Within transition-state theory on optB88-vdW//r²SCAN+rVV10, tetrakis(dimethylamido)hafnium adsorbed on a full inhibitor layer of butyltrihydroxysilane (bound by Si(nBu)(OH)3 → SiC4H11O3* + ½ H2; 5.4 per nm²) on bare W(110) (1.48 nm² cell, gas at 10 Pa) (remark: not checked against measurements; with estimated vibrations) is found to have a common logarithm of the fraction of sites occupied by the intact molecule at equilibrium at 250 °C, disregarding reactions of -8.6.

Within transition-state theory on optB88-vdW//r²SCAN+rVV10, (ethylcyclopentadienyl)(pyrrolyl)ruthenium adsorbed on a full inhibitor layer of aniline (bound by aniline → C6H6N* + ½ H2; 5.4 per nm²) on Cu (111), bare (1.48 nm² cell, gas at 10 Pa) (remark: not checked against measurements; with estimated vibrations) is found to have a common logarithm of the fraction of sites occupied by the intact molecule at equilibrium at 250 °C, disregarding reactions of -8.4.

Within transition-state theory on r²SCAN+rVV10, SiH3(NSi2H6) adsorbed on a full inhibitor layer of aniline (bound by aniline → C6H6N* + ½ H2; 4.5 per nm²), less one molecule per cell, on bare TiN(100) (1.78 nm² cell, gas at 10 Pa) (remark: not checked against measurements; with estimated vibrations) is found to have a common logarithm of the fraction of sites occupied by the intact molecule at equilibrium at 250 °C, disregarding reactions of -3.9.

Within transition-state theory on optB88-vdW//r²SCAN+rVV10, hydridodimethylaluminium adsorbed on Ru (0001), bare (1.01 nm² cell, gas at 10 Pa) (remark: not checked against measurements) is found to have a common logarithm of the fraction of sites occupied by the intact molecule at equilibrium at 250 °C, disregarding reactions of 0.0.

H2 adsorbed on a full inhibitor layer of methanesulfonic acid (bound by MeSO3H → CH3SO3* + ½ H2; 5.9 per nm²) on Mo (110), bare (1.54 nm² cell, gas at 10 Pa) was studied in transition-state theory on optB88-vdW//r²SCAN+rVV10 (remark: r2SCAN+rVV10 missed its lab check on layers' densities and losses), where its common logarithm of the fraction of sites occupied by the intact molecule at equilibrium at 250 °C, disregarding reactions equals -9.4.

Hydridodimethylaluminium adsorbed on a full inhibitor layer of (dimethylamino)trimethylsilane (bound by SiMe3(NMe2) + H* → SiC3H9* + C2H7N; 2.8 per nm²) on amorphous SiO2 surface with an OH density of 4.1 nm⁻² (1.45 nm² cell, gas at 10 Pa) was studied in transition-state theory on rev-vdW-DF2//r²SCAN+rVV10 (remark: not checked against measurements; one patch of a glass that a learned potential made; the slab has a lower form; with estimated vibrations), where its common logarithm of the fraction of sites occupied by the intact molecule at equilibrium at 250 °C, disregarding reactions equals -10.4.

HfCl4 adsorbed on a full inhibitor layer of (3-aminopropyl)triethoxysilane (bound by APTES → SiC9H22NO3* + H*; 1.7 per nm²) on amorphous Si3N4 with 4.3 NH2 and 4.3 NH per nm² (1.16 nm² cell, gas at 10 Pa) was studied in transition-state theory on HSE06-D3(BJ)//r²SCAN+rVV10 (remark: not checked against measurements; one patch of a glass that a learned potential made; the reference layer relaxed to a lower form; the slab has a lower form; with estimated vibrations), where its common logarithm of the fraction of sites occupied by the intact molecule at equilibrium at 250 °C, disregarding reactions equals 0.0.

Within transition-state theory on ωB97M-V//r²SCAN+rVV10, HfCl4 adsorbed on a full inhibitor layer of FC6H4NH2 (bound by FC6H4NH2 + OH* → C6H5NF* + H2O; 3.3 per nm²) on amorphous HfO2 with 6.7 OH per nm² (1.19 nm² cell, gas at 10 Pa) (remark: not checked against measurements; it binds more strongly between the inhibitors; one patch of a glass that a learned potential made; rates may be too high at low temperature; with estimated vibrations) is found to have a common logarithm of the fraction of sites occupied by the intact molecule at equilibrium at 250 °C, disregarding reactions of -6.2.